Calculated properties

Formula  Symmetry  Theory  Result
Sc2Pd3Cu  P-3m1  r²SCAN  interband imaginary permittivity ε″ at 3 eV 9.7; interband imaginary permittivity ε″ at 5 eV 9.9
Hg₂GeSe  Pmn2₁  r2SCAN+rVV10  interband imaginary permittivity ε″ at 0.5 eV 15; interband imaginary permittivity ε″ at 0.75 eV 43; interband imaginary permittivity ε″ at 1 eV 34; interband imaginary permittivity ε″ at 1.25 eV 16; interband imaginary permittivity ε″ at 1.5 eV 15; interband imaginary permittivity ε″ at 2 eV 21
Cu₇Ag  Fmmm  r²SCAN  interband imaginary permittivity ε″ at 3 eV 6.4; interband imaginary permittivity ε″ at 5 eV 6.4
CrCoIrAl  F4̄3m  r²SCAN  interband imaginary permittivity ε″ at 0.5 eV 42; interband imaginary permittivity ε″ at 0.75 eV 16; interband imaginary permittivity ε″ at 1 eV 38; interband imaginary permittivity ε″ at 1.25 eV 18; interband imaginary permittivity ε″ at 1.5 eV 16; interband imaginary permittivity ε″ at 2 eV 18
CaLa3Sb4  Pm-3m  r2SCAN+rVV10  interband imaginary permittivity ε″ at 0.5 eV 19; interband imaginary permittivity ε″ at 0.75 eV 14; interband imaginary permittivity ε″ at 1 eV 11; interband imaginary permittivity ε″ at 1.25 eV 7.9; interband imaginary permittivity ε″ at 1.5 eV 6.9; interband imaginary permittivity ε″ at 2 eV 6.7
Ba₄PtAg₃  Pmm2  r²SCAN  interband imaginary permittivity ε″ at 0.5 eV 23; interband imaginary permittivity ε″ at 0.75 eV 16; interband imaginary permittivity ε″ at 1 eV 16; interband imaginary permittivity ε″ at 1.25 eV 15; interband imaginary permittivity ε″ at 1.5 eV 14; interband imaginary permittivity ε″ at 2 eV 9.6
Ti₂FeAl₂  I4₁/amd  r²SCAN  interband imaginary permittivity ε″ at 3 eV 18; interband imaginary permittivity ε″ at 5 eV 6.2
Pd₆Zn₂Si  P6̄2m  r²SCAN  interband imaginary permittivity ε″ at 3 eV 7.9; interband imaginary permittivity ε″ at 5 eV 5.1